{"formula": "BiCsGeS₄(010)", "sg": "#14", "case": "a half-occupied layer of S termination above a half-occupied layer of S, S, Bi, Ge, Cs₂S₂, Ge, Bi, S and 2 S", "xc": "r2SCAN+rVV10", "filled surface states above valence top [eV]": 0.67, "tensile surface stress averaged over directions [N/m]": 0.0}
{"formula": "Ag2Al2TeS3", "sg": "C2", "case": "Ag vacancy", "xc": "r2SCAN with HSE06 band edges", "remark": "further charges may be stable", "zero phonon line (electron capture at charge 0) [eV]": 2.05, "relaxation energy (electron capture at charge 0) [eV]": 0.25, "mean phonon energy (electron capture at charge 0) [meV]": 35, "lower bound on the Huang Rhys factor (electron capture at charge 0)": 7.2, "classical barrier to nonradiative capture (electron capture at charge 0) [eV]": 3.18, "emission peak if radiative (electron capture at charge 0) [eV]": 1.80}
{"formula": "cubic BaF₂", "sg": "#225", "case": "Ba monovacancy", "xc": "r2SCAN with HSE06 band edges", "remark": "further charges may be stable", "transition level above valence band (-1/-2) [eV]": 2.99, "transition level below conduction band (-1/-2) [eV]": 5.78}
{"formula": "lithium niobate-type ZnGeO₃", "case": "O monovacancy", "xc": "r2SCAN with HSE06 band edges", "remark": "further charges may be stable", "emission width at 300 K (hole capture at charge 0) [eV]": 0.67}